Calculations on a single Ru adatom on Ta(110) with 0.25 ML Ni substituted into the top layer with DFT-PBEsol (remark: the added element's arrangement is assumed) yield a shortest adatom–Ta bond length at the saddle point of the hop with the lowest activation energy of 2.33 angstrom, an elevation above the unadsorbed surface's outermost atom at the activated state of the easiest hop of 1.78 angstrom, a net atomic charge from Bader analysis at the saddle of the easiest hop of -0.70 e and a magnitude of the adatom's Hirshfeld magnetic moment (spin only) at the easiest hop's transition state of 0.00 μB.